Calculated properties

At the r2SCAN level, GaS5ScSr2 (space group Cmc2_1) shows a position of the strongest infrared absorption band of 233 cm-1, an intensity of the strongest IR band of 679 km/mol, a total intensity of the IR-active modes of 3902 km/mol and a frequency of the highest polar LO mode of 408 cm-1. According to HSE06 + spin-orbit coupling, p-type conduction in C2CaN2O2 (space group R3c) has a Seebeck coefficient at 300 K and a carrier concentration of 1e+18 cm⁻³ of 766 uV/K, a Seebeck coefficient at 300 K and a carrier concentration of 1e+19 cm⁻³ of 567 uV/K, a Seebeck coefficient at 300 K and a carrier concentration of 1e+20 cm⁻³ of 369 uV/K and a Seebeck coefficient at 300 K and a carrier concentration of 1e+21 cm⁻³ of 170 uV/K. According to HSE06, NiO24P6Ti4 (space group R-3) has a high-frequency dielectric constant of 3.37, a refr. index of 1.84, an optical anisotropy Δn of 0.034, a below-gap reflectance of 0.087 and an electronic polarizability αe of 45.9 Å³ per formula unit. According to r2SCAN + spin-orbit coupling, p-type conduction in In2O6W (space group P4_2/mnm) has a Seebeck coefficient at 600 K and a carrier concentration of 1e+18 cm⁻³ of 683 uV/K, a Seebeck coefficient at 600 K and a carrier concentration of 1e+19 cm⁻³ of 485 uV/K, a Seebeck coefficient at 600 K and a carrier concentration of 1e+20 cm⁻³ of 290 uV/K and a Seebeck coefficient at 600 K and a carrier concentration of 1e+21 cm⁻³ of 129 uV/K.